Simulation summary

PET-OMat-S (machine-learned potential) run on Cd3HgTe4 (Fmm2) finished: volume per atom = 37 Å3/atom